Computed values

vdW-DF2 gives SiMe4 adsorbed on bare Ti(0001) (coverage 0.84 per nm², intact) a shortest bond from adsorbate C to surface Ti of 2.67 Å. rev-vdW-DF2 predicts that CH₃CH on Si/Ti-terminated Ti₅Si₃(0001) (remark: the program warned about an electronic state) has a shortest bond from adsorbate C to surface Ti of 2.08 Å, a shortest bond from adsorbate H to surface Ti of 1.97 Å, a longest C-H bond length within the adsorbate of 1.14 Å and a C-C bond length within the adsorbate of 1.52 Å. rev-vdW-DF2 gives CNH adsorbed on Al-terminated γ-TiAl(110) a shortest bond from adsorbate C to surface Ti of 2.00 Å, a shortest bond from adsorbate C to surface Al of 2.06 Å, a shortest bond from adsorbate N to surface Al of 1.90 Å, a shortest bond from adsorbate N to surface Ti of 2.42 Å, a C-N bond length within the adsorbate of 1.37 Å and a N-H bond length within the adsorbate of 1.02 Å.